{"formula": "cubic La₂O₃", "xc": "HSE06", "a-axis lattice thermal conductivity at room temperature (BTE, HSE06) [W/m-K]": 6.37, "lattice thermal conductivity along the b axis at room temperature from the Boltzmann transport equation with HSE06 [W/m-K]": 6.37, "κL along c at room temperature (HSE06, phonon BTE) [W/m-K]": 6.37, "mean free path above which phonons carry half of the heat at room temperature (Boltzmann transport, HSE06) [nm]": 98.1, "Tr(κL)/3 of the isotope-pure crystal at room temperature from the phonon Boltzmann equation with HSE06 [W/m-K]": 6.38, "relative contribution of four-phonon processes to the scattering of heat-carrying modes at room temperature, from the Boltzmann transport equation with HSE06 [%]": 2.7}
{"formula": "CdGeP₂ chalcopyrite", "xc": "HSE06", "a-axis lattice thermal conductivity at room temperature (BTE, HSE06) [W/m-K]": 15.50, "lattice thermal conductivity along the b axis at room temperature from the Boltzmann transport equation with HSE06 [W/m-K]": 15.50, "κL along c at room temperature (HSE06, phonon BTE) [W/m-K]": 15.55, "mean free path above which phonons carry half of the heat at room temperature (Boltzmann transport, HSE06) [nm]": 395.8, "Tr(κL)/3 of the isotope-pure crystal at room temperature from the phonon Boltzmann equation with HSE06 [W/m-K]": 16.08, "relative contribution of four-phonon processes to the scattering of heat-carrying modes at room temperature, from the Boltzmann transport equation with HSE06 [%]": 10.8, "experiment": "thermal conductivity = 0.11 W/(cm K) (polycrystal, 298.2 K, n-type, stoichiometric), thermal conductivity = 11 W/(m K) (chalcopyrite, 300 K)"}
{"formula": "AgLaO₂", "sg": "R3̄m", "xc": "HSE06", "a-axis lattice thermal conductivity at room temperature (BTE, HSE06) [W/m-K]": 11.25, "lattice thermal conductivity along the b axis at room temperature from the Boltzmann transport equation with HSE06 [W/m-K]": 11.25, "κL along c at room temperature (HSE06, phonon BTE) [W/m-K]": 18.56, "mean free path above which phonons carry half of the heat at room temperature (Boltzmann transport, HSE06) [nm]": 119.0, "Tr(κL)/3 of the isotope-pure crystal at room temperature from the phonon Boltzmann equation with HSE06 [W/m-K]": 13.84, "relative contribution of four-phonon processes to the scattering of heat-carrying modes at room temperature, from the Boltzmann transport equation with HSE06 [%]": 12.3}
{"formula": "Cd₄CaO₅", "sg": "P6̄m2", "xc": "HSE06", "a-axis lattice thermal conductivity at room temperature (BTE, HSE06) [W/m-K]": 9.24, "lattice thermal conductivity along the b axis at room temperature from the Boltzmann transport equation with HSE06 [W/m-K]": 9.24, "κL along c at room temperature (HSE06, phonon BTE) [W/m-K]": 14.09, "mean free path above which phonons carry half of the heat at room temperature (Boltzmann transport, HSE06) [nm]": 80.8, "Tr(κL)/3 of the isotope-pure crystal at room temperature from the phonon Boltzmann equation with HSE06 [W/m-K]": 11.03, "relative contribution of four-phonon processes to the scattering of heat-carrying modes at room temperature, from the Boltzmann transport equation with HSE06 [%]": 9.0}
{"formula": "Zn3SeS2", "sg": "Cc", "xc": "HSE06", "a-axis lattice thermal conductivity at room temperature (BTE, HSE06) [W/m-K]": 18.66, "lattice thermal conductivity along the b axis at room temperature from the Boltzmann transport equation with HSE06 [W/m-K]": 16.46, "κL along c at room temperature (HSE06, phonon BTE) [W/m-K]": 18.73, "mean free path above which phonons carry half of the heat at room temperature (Boltzmann transport, HSE06) [nm]": 225.8, "Tr(κL)/3 of the isotope-pure crystal at room temperature from the phonon Boltzmann equation with HSE06 [W/m-K]": 18.71, "relative contribution of four-phonon processes to the scattering of heat-carrying modes at room temperature, from the Boltzmann transport equation with HSE06 [%]": 13.7}
{"formula": "BiGa₂P", "sg": "I4̄2d", "xc": "HSE06", "remark": "k-mesh untested", "a-axis lattice thermal conductivity at room temperature (BTE, HSE06) [W/m-K]": 12.99, "lattice thermal conductivity along the b axis at room temperature from the Boltzmann transport equation with HSE06 [W/m-K]": 12.99, "κL along c at room temperature (HSE06, phonon BTE) [W/m-K]": 10.52, "Tr(κL)/3 of the isotope-pure crystal at room temperature from the phonon Boltzmann equation with HSE06 [W/m-K]": 12.32, "HSE06 BTE lattice thermal conductivity κL in the best-conducting direction at room temperature [W/m-K]": 12.99}
{"formula": "HfCuCsSe₃", "sg": "Cmcm", "xc": "HSE06", "a-axis lattice thermal conductivity at room temperature (BTE, HSE06) [W/m-K]": 2.03, "lattice thermal conductivity along the b axis at room temperature from the Boltzmann transport equation with HSE06 [W/m-K]": 0.44, "κL along c at room temperature (HSE06, phonon BTE) [W/m-K]": 1.63, "mean free path above which phonons carry half of the heat at room temperature (Boltzmann transport, HSE06) [nm]": 8.7, "Tr(κL)/3 of the isotope-pure crystal at room temperature from the phonon Boltzmann equation with HSE06 [W/m-K]": 1.37, "relative contribution of four-phonon processes to the scattering of heat-carrying modes at room temperature, from the Boltzmann transport equation with HSE06 [%]": 18.1}
{"formula": "GaPtNaO₄", "sg": "Imma", "xc": "HSE06", "a-axis lattice thermal conductivity at room temperature (BTE, HSE06) [W/m-K]": 17.26, "lattice thermal conductivity along the b axis at room temperature from the Boltzmann transport equation with HSE06 [W/m-K]": 27.86, "κL along c at room temperature (HSE06, phonon BTE) [W/m-K]": 19.21, "mean free path above which phonons carry half of the heat at room temperature (Boltzmann transport, HSE06) [nm]": 130.9, "Tr(κL)/3 of the isotope-pure crystal at room temperature from the phonon Boltzmann equation with HSE06 [W/m-K]": 21.55, "relative contribution of four-phonon processes to the scattering of heat-carrying modes at room temperature, from the Boltzmann transport equation with HSE06 [%]": 3.9}
{"formula": "ZnSrAsF", "sg": "P4/nmm", "xc": "HSE06", "a-axis lattice thermal conductivity at room temperature (BTE, HSE06) [W/m-K]": 4.47, "lattice thermal conductivity along the b axis at room temperature from the Boltzmann transport equation with HSE06 [W/m-K]": 4.47, "κL along c at room temperature (HSE06, phonon BTE) [W/m-K]": 2.67, "mean free path above which phonons carry half of the heat at room temperature (Boltzmann transport, HSE06) [nm]": 19.4, "Tr(κL)/3 of the isotope-pure crystal at room temperature from the phonon Boltzmann equation with HSE06 [W/m-K]": 3.89, "relative contribution of four-phonon processes to the scattering of heat-carrying modes at room temperature, from the Boltzmann transport equation with HSE06 [%]": 7.4}
{"formula": "Ta₄CaO₁₁", "sg": "P6₃22", "xc": "HSE06", "a-axis lattice thermal conductivity at room temperature (BTE, HSE06) [W/m-K]": 1.82, "lattice thermal conductivity along the b axis at room temperature from the Boltzmann transport equation with HSE06 [W/m-K]": 1.82, "κL along c at room temperature (HSE06, phonon BTE) [W/m-K]": 2.99, "mean free path above which phonons carry half of the heat at room temperature (Boltzmann transport, HSE06) [nm]": 14.5, "Tr(κL)/3 of the isotope-pure crystal at room temperature from the phonon Boltzmann equation with HSE06 [W/m-K]": 2.24, "relative contribution of four-phonon processes to the scattering of heat-carrying modes at room temperature, from the Boltzmann transport equation with HSE06 [%]": 16.7}
{"formula": "Nb₂Ca₄O₉", "sg": "P3̄c1", "xc": "HSE06", "a-axis lattice thermal conductivity at room temperature (BTE, HSE06) [W/m-K]": 3.94, "lattice thermal conductivity along the b axis at room temperature from the Boltzmann transport equation with HSE06 [W/m-K]": 3.94, "κL along c at room temperature (HSE06, phonon BTE) [W/m-K]": 4.58, "mean free path above which phonons carry half of the heat at room temperature (Boltzmann transport, HSE06) [nm]": 25.8, "Tr(κL)/3 of the isotope-pure crystal at room temperature from the phonon Boltzmann equation with HSE06 [W/m-K]": 4.18, "relative contribution of four-phonon processes to the scattering of heat-carrying modes at room temperature, from the Boltzmann transport equation with HSE06 [%]": 4.7}
{"formula": "Cu2MgSiS4", "sg": "I-42m", "xc": "HSE06", "a-axis lattice thermal conductivity at room temperature (BTE, HSE06) [W/m-K]": 5.71, "lattice thermal conductivity along the b axis at room temperature from the Boltzmann transport equation with HSE06 [W/m-K]": 5.71, "κL along c at room temperature (HSE06, phonon BTE) [W/m-K]": 4.65, "mean free path above which phonons carry half of the heat at room temperature (Boltzmann transport, HSE06) [nm]": 93.8, "Tr(κL)/3 of the isotope-pure crystal at room temperature from the phonon Boltzmann equation with HSE06 [W/m-K]": 5.40, "relative contribution of four-phonon processes to the scattering of heat-carrying modes at room temperature, from the Boltzmann transport equation with HSE06 [%]": 15.4}